Calculated properties

| Formula | Symmetry | System | Theory | Remark | Result |
|---|---|---|---|---|---|
| amorphous AlN | - | reaction Al-N + HBr → Al-Br + H-N of one molecule with one Al-N bond, mean over 3 typical bonds | r2SCAN+rVV10 | this method missed its lab check on reaction energies; a learned potential made the glass; the search is unsure in glasses with a metal; at some sites the attacked bond doesn't fully break; at some sites it includes a lasting rearrangement of the glass | energy change on reaction, starting from the free gas and the gas-free glass (negative when favoured) 3.51 eV |
| SiMeCl3 adsorbed on bare Ge(100), with buckled dimers (p(2×2)) | - | coverage 0.78 per nm², reacted: split into SiCH3Cl2 (on Ge) and Cl (on Ge), 1 Si-Cl bond opened | rev-vdW-DF2//r2SCAN+rVV10 | the same calculation in r2SCAN+rVV10 missed its lab check; other products may be lower | reactive adsorption energy from the gas (negative if exothermic) -1.40 eV |
| gaseous FeF | - | name: iron monofluoride | ωB97X-D3(BJ) | a ground state's spin is unsure | Fe–F distance 1.783 Å |
| bare W(110) versus amorphous Si3N4 with 4.3 NH2 and 4.3 NH per nm² | - | initial uptake of Hf(NO3)4 after the inhibitor acetic acid (100 Pa; a layer with a one-molecule gap in each cell wherever it stays), precursor at 10 Pa | transition-state theory on r2SCAN+rVV10 (no better than guessing on published processes) | this method missed its lab check on sticking probabilities; first steps on ideal surfaces, not a film's selectivity; one patch of a glass that a learned potential made; the limits are for a further step that takes 1 s or no time; the slab has a lower form; this approach missed its lab check on selectivity; uptake on W(110) is rough | lower bound on log10(r_uptake on W(110) / r_uptake on Si₃N₄) at 150 °C 0.0; upper bound of log_10(r_W(110)/r_Si₃N₄), r = uptake rate, at 150 °C 5.7 |
| elementary step CH₃C(O)₂CHC(CH₃)O* + * → CH₃C(O)₂CHC(CH₂)O* + H* on Rh(211) | - | - | rev-vdW-DF2 | this method missed its lab check | activation energy from the adsorbed reactant 0.31 eV |
| LuSi | Cmcm | - | r2SCAN + Boltzmann transport | this method missed its lab check | a-axis phonon-limited resistivity at 373 K 66.7 μΩ-cm; electrical resistivity due to phonon scattering at 373 K, current along b 40.2 μΩ-cm; phonon-limited electrical resistivity along c at 373 K 12.1 μΩ-cm; direction-averaged phonon-limited resistivity at 373 K 24.5 μΩ-cm |
| gaseous Al(vinyl)2 | - | name: divinylaluminium | CCSD(T)//ωB97X-D3(BJ) | not checked against measurements | ionisation energy (vertical) 7.21 eV; IP_ad 6.30 eV; EA_vert 0.80 eV; adiabatic electron affinity (AEA) 1.21 eV; anion vertical detachment energy 1.51 eV |
| amorphous Si₃N₄ with 4.3×10¹⁴ cm⁻² NH₂ and 4.3×10¹⁴ cm⁻² NH | - | reaction aniline → NHPh* + H* (by N-H scission, opening one of the surface's Si-N bonds), in-plane cell area 1.16 nm² | optB88-vdW//r2SCAN+rVV10 | r2SCAN+rVV10 missed its lab check on barriers; its edge-sharing tetrahedra may be unusually reactive; one patch of a glass that a learned potential made; the slab has a lower form | transition-state energy referenced to the reactants at infinite separation 0.62 eV |
| the gas-phase dissociative ionization e⁻ + AlMe2(OiPr) → AlMe(OiPr)⁺ + CH3 + 2 e⁻ | - | - | PBE0-D3(BJ)//ωB97X-D3(BJ) | not checked against measurements | thermodynamic threshold energy at 0 K 9.72 eV |
| hydroxylated (1̄11) surface of monoclinic HfO₂, bearing 2.3 terminal and 2.3 bridging OH groups per square nanometre | - | reaction O-H* + Hf(OtBu)4 → O-Hf(OtBu)3* + tBuOH (first ligand exchange), in-plane supercell area 1.31 nm² | rev-vdW-DF2//r2SCAN+rVV10 | r2SCAN+rVV10 missed its lab check on barriers; a higher saddle may lie on the way; crowded by its periodic images | ΔE‡ (from the adsorbed state) 0.94 eV; apparent barrier referenced to separated reactants -1.58 eV; Eb,rev referenced to the adsorbed products 0.37 eV |
| Mo₃B₂ | P4/mbm | r²SCAN geometry | r2SCAN | - | Sharvin conductance per unit area through the (001) plane 0.791 ×10¹⁵ S/m²; Sharvin conductance per unit area through the (100) plane 0.906 ×10¹⁵ S/m²; Sharvin conductance per unit area through the (110) plane 0.876 ×10¹⁵ S/m²; Sharvin conductance per unit area through the (101) plane 0.791 ×10¹⁵ S/m²; Sharvin conductance per unit area through the (111) plane 0.803 ×10¹⁵ S/m² |
| CaPdSn | Pnma | r2SCAN-optimized geometry with lattice parameters b < a < c | r2SCAN + Boltzmann transport with a constant relaxation time | this method missed its lab check on Hall coefficients for a constant mean free path | low-field Hall coefficient R0 for H ∥ a at T = 295 K 2.75 ×10⁻¹⁰ m³/C; low-field ordinary Hall constant at 295 K for a field applied along the b direction (positive if hole-like) -2.44 ×10⁻¹⁰ m³/C; ordinary part of the weak-field Hall coefficient at 295 K for H//c (RH < 0 if electron-like) -1.69 ×10⁻¹⁰ m³/C; ordinary Hall coefficient R0 in the weak-field limit at 295 K, averaged over directions (negative for electron-like carriers) -0.458 ×10⁻¹⁰ m³/C |
| gas-phase ion-pair formation e⁻ + TaO(OMe)2 → Ta(OMe)2⁺ + O⁻ + e⁻ | - | - | B2GP-PLYP-D3(BJ)//ωB97X-D3(BJ) | not checked against measurements; a ground state's spin is unsure | thermodynamic threshold energy at 0 K 12.97 eV |
| bare amorphous Al2O3 | - | Cl atom (in Cl3Ti; bonded to Ti; Cl-Ti 2.22 Å) of reacted TiCl4 (split into Cl3Ti (on Al and O) and Cl (on Al)), coverage 0.90 per nm² | PBEsol ΔSCF on r2SCAN+rVV10 geometries | not checked against measurements; one small patch, and a learned potential made the glass; other products may be lower | Cl 2p3/2 binding energy minus that of Cl bonded to Ti in gaseous TiCl₄ -1.18 eV |
| Cu | Fm-3m | Ti-P pair (Ti on Cu's site and P on Cu's site), 108-site supercell, 2.52 Å apart, on lattice sites 2.53 Å apart, sharing 4 host neighbours | r2SCAN | - | nearest P–Cu separation 2.44 Å; displacement of P from the ideal lattice site 0.07 Å |
| gas-phase reaction MoO2H2 → MoO2H + H | - | - | a collision-limit estimate on ωB97M(2)//PBE0-D3(BJ) | not checked against measurements | common logarithm of an upper bound on the high-pressure-limit rate constant in s⁻¹ at 200 °C -15.9; common logarithm of an upper bound on the high-pressure-limit rate constant in s⁻¹ at 300 °C -10.2; common logarithm of an upper bound on the high-pressure-limit rate constant in s⁻¹ at 400 °C -6.1 |
| Li_Zn at the 180° domain wall parallel to (101̄0) in hexagonal wurtzite ZnO | - | IDB*-type inversion domain wall (zigzag), defect in the -1 charge state, areal defect density 1/101 Å⁻², flat-wall migration | r2SCAN+rVV10 | not checked against measurements; uncorrected for its images' field, which can attract the wall | migration barrier for the domain-wall step through the defect, easier direction 1.395 eV; barrier to the wall stepping through the defect in the less favourable direction 1.515 eV; highest overall energy barrier for domain-wall motion past the defect in the easier direction 1.566 eV; overall activation energy for the domain wall to cross the defect, harder direction 1.576 eV |
| wz-GaN with a cation-site Sc concentration of 25% | - | (0001) film, +1% biaxial strain, one Ga₃₆Sc₁₂N₄₈ SQS, single-domain | r2SCAN | not checked against measurements | elastic constant C11 288 GPa; elastic constant C12 128 GPa; elastic constant C13 113 GPa; elastic constant C33 248 GPa; elastic constant C44 86 GPa |
| free pair of neutral arsenic and tantalum atoms | - | most stable electronic state found, E = 0 for the dissociated atoms | scalar-relativistic Hartree-Fock | not checked against measurements | energy relative to the separated atoms at R = 0.8 Å 485.5 eV; energy relative to the separated atoms at R = 0.9 Å 299.4 eV |
| 4H-NdLuO₃ | - | cell and ions fully relaxed at 0 GPa, P1 | r2SCAN+rVV10 | not checked against measurements; the 4H hexagonal cell is probably only metastable; the 4H hexagonal cell is partly reconstructed; the 4H hexagonal cell's phonons weren't tested | smallest unit-cell parameter 5.813 Å; intermediate lattice parameter 5.821 Å; longest lattice parameter 10.564 Å; V per formula unit 77.71 Å³; maximum atomic displacement from ideal positions 2.35 Å |
| hydroxylated monoclinic ZrO2(-111), with 4.5 bridging OH per nm² | - | MoO2Cl2 adsorbed on a full inhibitor layer of acetic acid (bound by AcOH + OH* → C2H3O2* + H2O; 4.5 per nm²), less one molecule per cell,, 1.33 nm² cell, gas at 10 Pa | transition-state theory on HSE06-D3(BJ)//r2SCAN+rVV10 | not checked against measurements; with estimated vibrations | log10 of the equilibrium fractional coverage by the intact molecule at 400 °C, ignoring reactions 0.0 |
| TiN(001)/HfO₂(010)/TiN(001) heterostructure with HfO₂ in the monoclinic phase | - | O atom (bonded to 1 Hf at 1.94 Å, 1 Ti at 2.00 Å and 1 Y at 2.10 Å; bonded to the added Y; 1.9 Å into the monoclinic HfO2(010) from the electrode's outer plane) at Y on Hf's site (2.8 Å into the monoclinic HfO2(010) from the electrode's outer plane) in a stack | r2SCAN | one small model of the interface; the stack has a lower, rebuilt form | net atomic charge of O from Bader analysis of the ground state -1.31 e; electron gain on the core-hole atom in bands within about 1 eV of the Fermi level -0.01 |
| N2 adsorbed on Si0.5Ge0.5(100), with OH on each dimer's Si and H on its Ge, on alternate sides of the row | - | coverage 0.82 per nm², intact | r2SCAN+rVV10 | one random arrangement of the alloy | Bader charge on the adsorbate (net, positive for electron loss) 0.00 e; adsorption-induced vacuum level shift 0.04 eV |
| beryllium-doped ZrO₂ in the polar Pca2_1 phase, Be on 6.25% of cation sites with compensating V_O on 3.12% of O sites | - | fully relaxed, one Zr₃₀Be₂O₆₂ SQS, lowest unconstrained polarization switching pathway found for 32 f.u. | LDA | not checked against measurements | ferroelectric switching barrier 50.8 meV per formula unit |